DFT results

delafossite copper indium oxide, -1% biaxial strain parallel to (0001) | DFT (PBEsol) | calculated E_g (direct): 0.703 eV
ordered Ge0.5Si0.5C [P3m1, No. 156] | DFT (PBE) | calculated E_g (direct): 3.075 eV